Calculated properties

[r²SCAN+D3(BJ)] (010) LaO4Y surface (space group Cm), 4.0 Å film: VBM depth below vacuum = 4.68 eV
[HSE06 hybrid DFT] (100) CoFeSi2Sr surface (space group I-4m2), 5.9 Å film: calculated band gap Eg = 0.00 eV